Task: estimate the DFT-PBE result for TaTiPd2Si4 (space group Pm) (at 2.5 GPa).
Answer: electronic DOS in a window of about ±0.2 eV centered on the Fermi energy 0.364 states/eV per atom

In the lab, unstrained GaP (F-43m) shows an electron mass of 0.254 m_e.
Task: estimate the revPBE result for zinc-blende GaP (space group F-43m) (-2% biaxial strain in the (110) plane).
Answer: effective mass of electrons 0.38 m_e